{"formula": "Si0.5Ge0.5(100)-(2×1), with one H on each dimer atom, then modified (added O: 6.5 per nm²)", "case": "recoil ejection of O from the surface, kick along the outward normal to the O atom, which has 1 O-Ge and 1 O-Si bonds to the surface and lies 1.23 Å below the highest atom, 1.22 nm² cell at 0 K, one trajectory after a recoil of 11.4 eV", "xc": "r²SCAN molecular dynamics", "force on oxygen directed back towards the surface at 66.72 fs [eV/Å]": 0.41, "force on oxygen directed back towards the surface at 98.32 fs [eV/Å]": 0.06}